Pd$_{2}$Te$_{3}$ [R-3m], (11-20)-oriented surface, 8.2-Å-thick slab by r²SCAN => work function Φ 4.72 eV
Sc3Ru2Cu [P4/mmm] by HSE06 (remark: doubtful: it includes the strain energy of another functional's geometry) => heat of formation -0.65 eV per atom